Calculated properties

Compound; System; Method; Remark; Result
elementary step SiH₂OCH(CH₂N(CH₃)₂)(CH₃)* → SiHOCH(CH₂N(CH₃)₂)(CH₃)* + H* on the (111) surface of nickel; -; harmonic transition-state theory on optB88-vdW//rev-vdW-DF2; the same calculation in rev-vdW-DF2 missed its lab check on barriers; log10 of the backward rate constant in s⁻¹ (300 °C, per site at unit coverages) 9.6
elementary step SiH₃N(C(CH₃)(NCH₃))(CH₃)* → SiH₂N(C(CH₃)(NCH₃))(CH₃)* + H* on the (0001) surface of ruthenium; -; harmonic transition-state theory on RPBE//rev-vdW-DF2; "it probably has a faster way to split; no saddle, as the path falls straight to the products; a reactant or product has no intact minimum"; log10 of the backward rate constant in s⁻¹ (300 °C, per site at unit coverages) 7.1
Langmuir–Hinshelwood step acac(a) + NH₃(a) → Hacac(a) + NH₂(a) over Rh(211); Hacac: acetylacetone (enol), acac: acetylacetonate; harmonic transition-state theory on RPBE//rev-vdW-DF2; -; log10 of the backward rate constant in s⁻¹ (300 °C, per site at unit coverages) 4.6
AlH(CH₃)₂F(ads) → Al(CH₃)₂F(ads) + H(ads) on IrAl(110) with mixed Al/Ir termination; -; harmonic transition-state theory on optB88-vdW//rev-vdW-DF2; the same calculation in rev-vdW-DF2 missed its lab check on barriers; log10 of the backward rate constant in s⁻¹ (300 °C, per site at unit coverages) 10.7
the reaction NbH2(Cp)* → NbH(Cp)* + H* on Si-terminated NbSi2(10-12); -; harmonic transition-state theory on r2SCAN+rVV10//rev-vdW-DF2; the same calculation in rev-vdW-DF2 missed its lab check on barriers; log10 of the backward rate constant in s⁻¹ (300 °C, per site at unit coverages) 9.5
reaction NiCl* → Ni* + Cl* on Al/Ni-terminated NiAl(110) precovered with 6.4 CH per nm²; cell cross-section 0.94 nm^2; harmonic transition-state theory on r2SCAN+rVV10//rev-vdW-DF2; "the same calculation in rev-vdW-DF2 missed its lab check on clean surfaces' barriers; the layer rearranges into a lower form than its reference; the surface itself rearranges; the layer has a lower arrangement that the search missed; counts from the reactant's rearranged layer"; log10 of the backward rate constant in s⁻¹ (300 °C, per site at unit coverages) 9.4
the reaction Al(CH3CH(CH3)O)(C2H5)2* → Al(CH3CH(CH3)O)(C2H5)* + C2H5* on Al-terminated Al3Ti(110); -; harmonic transition-state theory on rev-vdW-DF2; "this method missed its lab check on barriers; no saddle, as the path falls straight to the products; a reactant or product has no intact minimum"; log10 of the backward rate constant in s⁻¹ (300 °C, per site at unit coverages) 10.3
reaction Al(C2H5)(Cp)* → Al(Cp)* + C2H5* on Al-terminated θ-CuAl2(001); -; harmonic transition-state theory on r2SCAN+rVV10//rev-vdW-DF2; "the same calculation in rev-vdW-DF2 missed its lab check on barriers; the path may not begin at the reactant's pose"; log10 of the backward rate constant in s⁻¹ (300 °C, per site at unit coverages) 8.2
AlI₂(ads) → AlI(ads) + I(ads) on CoAl(110) with mixed Al/Co termination; -; harmonic transition-state theory on optB88-vdW//rev-vdW-DF2; the same calculation in rev-vdW-DF2 missed its lab check on barriers; log10 of the backward rate constant in s⁻¹ (300 °C, per site at unit coverages) 9.8
SiCl₄(a) → SiCl₃(a) + Cl(a) on Si-terminated t-MoSi₂(112) predosed to a coverage of 12.1 O atoms/nm²; cell cross-section 1.24 nm^2; harmonic transition-state theory on optB88-vdW//rev-vdW-DF2; "the same calculation in rev-vdW-DF2 missed its lab check on clean surfaces' barriers; the surface itself rearranges; the layer rearranges into a lower form than its reference; the layer has a lower arrangement that the search missed; may include a further rebuilding of the surface"; log10 of the backward rate constant in s⁻¹ (300 °C, per site at unit coverages) -2.9
surface reaction Al(C₂H₅)₃* + TiI₄* → Al(C₂H₅)₃I* + TiI₃* on the Al-terminated γ-TiAl(110) surface; -; harmonic transition-state theory on RPBE//rev-vdW-DF2; only an estimate, as no saddle converged; log10 of the backward rate constant in s⁻¹ (300 °C, per site at unit coverages) 1.7
the reaction IrH(CO)4* → Ir(CO)4* + H* on Ir(111); -; harmonic transition-state theory on r2SCAN+rVV10//rev-vdW-DF2; "the same calculation in rev-vdW-DF2 missed its lab check on barriers; a ligand is bound by another atom than usual; it probably has a faster way to split; only an estimate, as no saddle converged; a reactant or product has no intact minimum"; log10 of the backward rate constant in s⁻¹ (300 °C, per site at unit coverages) 7.8
Hf(NH₂)I₂* → HfI₂* + NH₂* on Hf/N-terminated HfN(100); -; harmonic transition-state theory on rev-vdW-DF2; "this method missed its lab check on barriers; the program warned about an electronic state"; log10 of the backward rate constant in s⁻¹ (300 °C, per site at unit coverages) 9.3
reaction SiC* → C* + Si* on Si-terminated C54-TiSi2(111); -; harmonic transition-state theory on r2SCAN+rVV10//rev-vdW-DF2; "the same calculation in rev-vdW-DF2 missed its lab check on barriers; the surface itself rearranges"; log10 of the backward rate constant in s⁻¹ (300 °C, per site at unit coverages) 6.1
reaction Mo(CH₃)Cl₄* + H* → MoCl₄* + CH₄* on the Mo(110) surface; -; harmonic transition-state theory on r2SCAN+rVV10//rev-vdW-DF2; "the same calculation in rev-vdW-DF2 missed its lab check on barriers; the path may rise further; only an estimate, as no saddle converged; a reactant or product has no intact minimum; further bonds break past the saddle"; log10 of the backward rate constant in s⁻¹ (300 °C, per site at unit coverages) 3.8
reaction NH* → H* + N* on Sc/Si-terminated ScSi(010) (axes c < a < b); -; harmonic transition-state theory on r2SCAN+rVV10//rev-vdW-DF2; the same calculation in rev-vdW-DF2 missed its lab check on barriers; log10 of the backward rate constant in s⁻¹ (300 °C, per site at unit coverages) 1.9
fragmentation of adsorbed CHCHCHCCH into CHCCH and C₂H₂ adspecies on Si-terminated TaSi₂(10-12); -; harmonic transition-state theory on optB88-vdW//rev-vdW-DF2; "the same calculation in rev-vdW-DF2 missed its lab check on barriers; the surface itself rearranges"; log10 of the backward rate constant in s⁻¹ (300 °C, per site at unit coverages) 0.9
elementary step *Al(N(CH₃)₃) → *Al + *N(CH₃)₃ on the Al termination of RuAl(100); -; harmonic transition-state theory on RPBE//rev-vdW-DF2; "a lower minimum than the products' lies just after the saddle; only an estimate, as no saddle converged"; log10 of the backward rate constant in s⁻¹ (300 °C, per site at unit coverages) 10.0
reaction HI* + O* → OH* + I* on Ni/Si-terminated NiSi(010) (axes b < a < c); -; harmonic transition-state theory on rev-vdW-DF2; this method missed its lab check on barriers; log10 of the backward rate constant in s⁻¹ (300 °C, per site at unit coverages) 2.9
NH₃* + I* → NH₂* + HI* on Al-terminated Al₃Ta(110); -; harmonic transition-state theory on optB88-vdW//rev-vdW-DF2; the same calculation in rev-vdW-DF2 missed its lab check on barriers; log10 of the backward rate constant in s⁻¹ (300 °C, per site at unit coverages) 9.7
the reaction cyclo[CH2CH2CH2CH2CH2]* → cyclo[CH2CH2CH2CH2CH]* + H* on Si-terminated IrSi(011) (axes b < a < c); -; harmonic transition-state theory on RPBE//rev-vdW-DF2; -; "log10 of the backward rate constant in s⁻¹ (300 °C, per site at unit coverages) 2.0; log10 of the reaction probability per collision from the gas (300 °C) -15.6"
MoOCl₄(a) → MoCl₄(a) + O(a) on the Si-terminated (110) face of Mo₅Si₃; -; harmonic transition-state theory on rev-vdW-DF2; "this method missed its lab check on barriers; a bond is so stretched that an adsorbate may be little more than its pieces; it probably has a faster way to split; further bonds break past the saddle"; log10 of the backward rate constant in s⁻¹ (300 °C, per site at unit coverages) 1.0
reaction CN* → C* + N* on Si-terminated CoSi₂(111); -; harmonic transition-state theory on r2SCAN+rVV10//rev-vdW-DF2; "the same calculation in rev-vdW-DF2 missed its lab check on barriers; the surface itself rearranges; a much lower path may exist"; log10 of the backward rate constant in s⁻¹ (300 °C, per site at unit coverages) 5.0
reaction Si2* → 2 Si* on Si-terminated NiSi2(111); -; harmonic transition-state theory on rev-vdW-DF2; this method missed its lab check on barriers; log10 of the backward rate constant in s⁻¹ (300 °C, per site at unit coverages) 5.4
reaction Si2H6* + Br* → SiH3SiH2* + HBr* on Si-terminated ZrSi2(021) (axes c < a < b); -; harmonic transition-state theory on optB88-vdW//rev-vdW-DF2; "the same calculation in rev-vdW-DF2 missed its lab check on barriers; probably too high; only an estimate, as no saddle converged"; log10 of the backward rate constant in s⁻¹ (300 °C, per site at unit coverages) 11.4
elementary step CHNH₂* → NH₂* + CH* on Si-terminated PtSi(011) (b < a < c setting); -; harmonic transition-state theory on rev-vdW-DF2; "this method missed its lab check on barriers; the surface itself rearranges"; log10 of the backward rate constant in s⁻¹ (300 °C, per site at unit coverages) 1.0
elementary step Si₂H₆* + I* → SiH₃SiH₂* + HI* on TiSi(210) with Si termination (b < c < a setting); -; harmonic transition-state theory on optB88-vdW//rev-vdW-DF2; "the same calculation in rev-vdW-DF2 missed its lab check on barriers; the barrier may be far too high, as the path may not begin at the reactant's lowest pose; only an estimate, as no saddle converged"; log10 of the backward rate constant in s⁻¹ (300 °C, per site at unit coverages) 4.9
reaction step from Al(CH₃)₂* and WF₆* to Al(CH₃)₂F* and WF₅* on the W(110) facet; -; harmonic transition-state theory on r2SCAN+rVV10//rev-vdW-DF2; "the same calculation in rev-vdW-DF2 missed its lab check on barriers; a bond is so stretched that an adsorbate may be little more than its pieces; only an estimate, as no saddle converged"; log10 of the backward rate constant in s⁻¹ (300 °C, per site at unit coverages) -10.2
conversion of adsorbed Al(CH₃)₂ and adsorbed RhF₆ into adsorbed Al(CH₃)₂F and adsorbed RhF₅ on Al/Rh-terminated RhAl(110); -; harmonic transition-state theory on optB88-vdW//rev-vdW-DF2; "the same calculation in rev-vdW-DF2 missed its lab check on barriers; only an estimate, as no saddle converged"; log10 of the backward rate constant in s⁻¹ (300 °C, per site at unit coverages) -24.9
the reaction WOF4* → WF4* + O* on Si-terminated tetragonal WSi2(112); -; harmonic transition-state theory on optB88-vdW//rev-vdW-DF2; "the same calculation in rev-vdW-DF2 missed its lab check on barriers; the surface itself rearranges; a lower path, on which other bonds change too, may exist; only an estimate, as no saddle converged"; log10 of the backward rate constant in s⁻¹ (300 °C, per site at unit coverages) -4.3
reaction Co(iPr-amd)2* → Co(iPr-amd)* + iPr-amd* on Co/Si-terminated CoSi(100); iPr-amd: N,N'-diisopropylacetamidinate; harmonic transition-state theory on rev-vdW-DF2; "this method missed its lab check on barriers; the barrier may be far too high, as the path may not begin at the reactant's lowest pose; only an estimate, as no saddle converged"; "log10 of the backward rate constant in s⁻¹ (300 °C, per site at unit coverages) -7.9; log10 of the reaction probability per collision from the gas (300 °C) 0.0"
Ta(NH)Cl₄*-to-Ta(HCl)NCl₃* step on an ε-TaN(10-11) slab terminated by N atoms; -; harmonic transition-state theory on r2SCAN+rVV10//rev-vdW-DF2; "the same calculation in rev-vdW-DF2 missed its lab check on barriers; the barrier may be too low, as DFT didn't follow the whole path; the barrier may be far too high, as the path may not begin at the reactant's lowest pose"; log10 of the backward rate constant in s⁻¹ (300 °C) -0.8